Calculated properties

- monoclinic intermetallic Ag7Zn4Al in C2/m, #12: DFT-r2SCAN elastic tensor component C44 37.8 GPa, elastic tensor component C55 20.5 GPa, elastic tensor component C66 52.7 GPa, elastic tensor component C15 26.8 GPa, elastic tensor component C25 -14.9 GPa, elastic tensor component C35 -13.0 GPa